Simulation summary

r2SCAN on HSE06 geometries gives the (O_C–Mg_Si) defect complex in 4H-SiC (4H polytype, charge -1, spin 1/2, on the hexagonal site of C and the quasi-cubic site of Si, about Cs symmetry, nucleus: Si with 4 C at 1.88 to 1.90 Å, 2.72 Å from the atom with the most spin, mean of 2 alike) (remark: the isotropic part lacks core polarization) a ²⁹Si isotropic hyperfine coupling constant of -30.4 MHz and a silicon-29 dipolar hyperfine coupling constant (A∥ − A_iso)/2 of -1.33 MHz.